DFT results

When a vacancy–Si defect pair (V_Ga–Si_Ga) in GaN (charge -2, C1 symmetry) is calculated with PBEsol at r2SCAN's lattice (remark: the defect has a further local mode, which wasn't calculated), the smallest bond length r(Si–N) at the defect centre is 1.697 Å.